hexagonal LaAu2Bi (space group P6_3/mmc); DFT-r2SCAN; mean ε2 of the transitions between bands from 800 to 2500 nm 38.4; mean absorption of a small sphere in water from 700 to 1350 nm 5.7 μm² per μm³; mean absorption of a small sphere in water from 400 to 700 nm 14.5 μm² per μm³
trigonal Sc2Zr3N4 (space group P-3m1); DFT-r2SCAN; mean ε2 of the transitions between bands from 800 to 2500 nm 38.1; mean absorption of a small sphere in water from 700 to 1350 nm 8.8 μm² per μm³; mean absorption of a small sphere in water from 400 to 700 nm 25.6 μm² per μm³
Y2In (space group P63/mmc); r2SCAN+rVV10; mean ε2 of the transitions between bands from 800 to 2500 nm 31.1; mean absorption of a small sphere in water from 700 to 1350 nm 5.7 μm² per μm³; mean absorption of a small sphere in water from 400 to 700 nm 18.5 μm² per μm³
monoclinic CaNiRuB2 (space group C2/c); DFT-r2SCAN; mean ε2 of the transitions between bands from 800 to 2500 nm 20.4; mean absorption of a small sphere in water from 700 to 1350 nm 5.5 μm² per μm³; mean absorption of a small sphere in water from 400 to 700 nm 16.9 μm² per μm³